Simulation summary

Q: What does HSE06-D3(BJ)//r2SCAN+rVV10 with a ωB97M-V cluster correction give for the etch step (*O)2SiF2 + ClF3(g) → (*O)SiF3 + *OClF2 (ClF3 breaking the Si-O back bond) on hydroxylated (0001) surface of α-quartz SiO2 with 9.7 geminal Si-OH groups per nm² (1.44 nm² cell) (remark: not checked against measurements)?
A: The adsorption energy ΔE_ads of the unreacted species (more negative = more strongly bound) is -0.46 eV and the energy of reaction (infinitely separated reactants to product) is 0.70 eV.

Task: estimate the HSE06-D3(BJ)//r2SCAN+rVV10 result for the reaction Ge-H* + AlMe3 → Ge-AlMe2* + CH4 (ligand exchange on a hydrogen-ended surface) on H-terminated Ge(111) with one H per top-layer Ge atom (1.25 nm² cell) (remark: not checked against measurements).
Answer: E_ads of the unreacted molecule (negative = bound) -0.60 eV, energy of the separated products relative to the separated reactants -1.07 eV, ΔE_rxn from the separated reactants to the adsorbed products, prior to desorption -1.28 eV and desorption energy of the gaseous product 0.21 eV